First-principles data

HSE06 run on wurtzite aluminium nitride, N-site vacancy complexed with a Si-on-Al substitution, charge +1, spin 1/2, about Cs symmetry, nucleus: N with 1 Si at 1.79 Å and 3 Al at 1.92 to 1.95 Å, 1.79 Å from the atom with the most spin, mean of 2 alike finished: isotropic ¹⁴N hyperfine coupling a = 13.9 MHz, axial ¹⁴N hyperfine coupling b (A∥ = a + 2b) = 2.11 MHz, quadrupole coupling eQVzz/h of ¹⁴N = 1.03 MHz, field-gradient asymmetry η = 0.11, net spin on the atom (in its Voronoi cell) = 0.041 electrons, net s spin on the atom (in its PAW sphere) = 0.004 electrons
PBEsol on HSE06 geometries run on baddeleyite-type hafnium(IV) oxide, N-on-O substitution complexed with a Ca-on-Hf substitution, charge 0, spin 1/2, on the O site with 3 Hf at a mean 2.08 Å, about C1 symmetry, nucleus: N with 1 O at 1.37 Å, 2 Hf at 2.28 to 2.40 Å and 1 Ca at 2.43 Å, part of the defect and with the most spin finished: isotropic ¹⁴N hyperfine coupling a = 19.2 MHz, axial ¹⁴N hyperfine coupling b (A∥ = a + 2b) = 32.2 MHz, quadrupole coupling eQVzz/h of ¹⁴N = -6.02 MHz, net spin on the atom (in its Voronoi cell) = 0.642 electrons
PBEsol on HSE06 geometries run on wurtzite gallium mononitride, Mg-on-Ga substitution complexed with a F-on-N substitution, charge 0, spin 1/2, about C1 symmetry, nucleus: N with 4 Ga at 1.94 to 1.95 Å, 1.95 Å from the atom with the most spin (remark: this charge is never the stable one) finished: isotropic ¹⁴N hyperfine coupling a = 25.2 MHz, axial ¹⁴N hyperfine coupling b (A∥ = a + 2b) = 2.69 MHz, quadrupole coupling eQVzz/h of ¹⁴N = -0.24 MHz, net spin on the atom (in its Voronoi cell) = 0.063 electrons
DD-PBE0 on HSE06 geometries run on BN (F-43m), C on B's site next to a vacancy of B, charge +1, spin 3/2, about Cs symmetry, nucleus: N with 3 B at 1.52 to 1.53 Å, 2.81 Å from the atom with the most spin, mean of 2 alike finished: isotropic ¹⁴N hyperfine coupling a = 16.2 MHz, axial ¹⁴N hyperfine coupling b (A∥ = a + 2b) = 11.5 MHz, quadrupole coupling eQVzz/h of ¹⁴N = 2.58 MHz, net spin on the atom (in its Voronoi cell) = 0.653 electrons
HSE06 run on anatase titanium(IV) oxide, N-on-O substitution complexed with a N-on-O substitution, charge -1, spin 1/2, about C1 symmetry, nucleus: N with 3 Ti at 1.87 to 1.92 Å, part of the defect, 2.7 Å from the atom with the most spin (remark: this charge is never the stable one) finished: isotropic ¹⁴N hyperfine coupling a = 9.19 MHz, axial ¹⁴N hyperfine coupling b (A∥ = a + 2b) = 5.23 MHz, quadrupole coupling eQVzz/h of ¹⁴N = 1.79 MHz, field-gradient asymmetry η = 0.08, net spin on the atom (in its Voronoi cell) = 0.109 electrons, net s spin on the atom (in its PAW sphere) = 0.004 electrons
DD-PBE0 on HSE06 geometries run on ZrSiO4 (I41/amd), La on Zr's site next to N on O's site, charge +1, spin 1/2, about C1 symmetry, nucleus: N with 1 O at 1.37 Å, 1 Si at 1.81 Å, 1 Zr at 2.26 Å and 1 La at 2.64 Å, part of the defect and with the most spin (remark: a lower, rearranged state exists) finished: isotropic ¹⁴N hyperfine coupling a = 38.7 MHz, axial ¹⁴N hyperfine coupling b (A∥ = a + 2b) = 37.0 MHz, quadrupole coupling eQVzz/h of ¹⁴N = -6.71 MHz, net spin on the atom (in its Voronoi cell) = 0.675 electrons
r²SCAN on HSE06 geometries run on 3C-gallium monophosphide, O-on-P substitution complexed with a N-on-P substitution, charge 0, spin 1/2, about Cs symmetry, nucleus: N with 4 Ga at 2.02 to 2.05 Å, part of the defect, 2.05 Å from the atom with the most spin (remark: in a test radical the isotropic part was over 25% off the all-electron value) finished: isotropic ¹⁴N hyperfine coupling a = 38.4 MHz, axial ¹⁴N hyperfine coupling b (A∥ = a + 2b) = 3.21 MHz
PBEsol on HSE06 geometries run on beta-trisilicon tetranitride (P63/m, no. 176), Si-on-N antisite defect complexed with a Si-on-N antisite defect, charge +1, spin 1/2, on the N site with 3 Si at a mean 1.73 Å and the N site with 3 Si at a mean 1.73 Å, about C3 symmetry, nucleus: N with 3 Si at 1.78 Å, 2.94 Å from the atom with the most spin (remark: this charge is never the stable one) finished: isotropic ¹⁴N hyperfine coupling a = 5.19 MHz, axial ¹⁴N hyperfine coupling b (A∥ = a + 2b) = 2.96 MHz, quadrupole coupling eQVzz/h of ¹⁴N = -1.37 MHz, net spin on the atom (in its Voronoi cell) = 0.059 electrons
r²SCAN on HSE06 geometries run on zinc-blende gallium monoarsenide (F-43m, no. 216), Se-on-As substitution complexed with a N-on-As substitution, charge 0, spin 1/2, about Cs symmetry, nucleus: N with 4 Ga at 2.04 to 2.07 Å, part of the defect, 2.04 Å from the atom with the most spin (remark: this charge is never the stable one; the cell is far too small for this state; in a test radical the isotropic part was over 25% off the all-electron value) finished: isotropic ¹⁴N hyperfine coupling a = 136 MHz, axial ¹⁴N hyperfine coupling b (A∥ = a + 2b) = 0.43 MHz
r²SCAN on HSE06 geometries run on tetragonal germanium(IV) oxide, N-on-O substitution complexed with a N-on-O substitution, charge -1, spin 1/2, about C1 symmetry, nucleus: N with 3 Ge at 1.90 to 1.92 Å, part of the defect and with the most spin (remark: in a test radical the isotropic part was over 25% off the all-electron value) finished: isotropic ¹⁴N hyperfine coupling a = 54.8 MHz, axial ¹⁴N hyperfine coupling b (A∥ = a + 2b) = 38.5 MHz